Simulation summary

Q: What does HSE06 give for cristobalite-type BAsO4 (I-4) (temperature: 300)?
A: The lattice thermal conductivity along c at 300 K by the Boltzmann equation in HSE06 is 35.05 W/(m K).